DFT results

Within PBE+D3(BJ), AlInGa₂Sb₃As (Pm) (remark: doubtful: it includes the strain energy of another functional's geometry) is found to have a ΔH_mix relative to AlInGa₂Sb₄ (Pm) and AlInGa₂As₄ (Pm) of 28.43 meV per atom.